First-principles data

formula; symmetry; case; method; remark; a_iso(¹⁷O) [MHz]; ¹⁷O dipolar hyperfine coupling T (A∥ = a_iso + 2T) [MHz]
monoclinic HfO2; P21/c, monoclinic; defect pair of Sn on the Hf site and a Cu interstitial defect (Sn_Hf–Cu_i), charge +2, spin 1/2, about C1 symmetry, nucleus: O with 1 Cu at 1.90 Å and 3 Hf at 2.13 to 2.20 Å, 1.9 Å from the atom with the most spin; r2SCAN on HSE06 geometries; in a test radical the isotropic part was over 25% off the all-electron value; -35.4; -18.1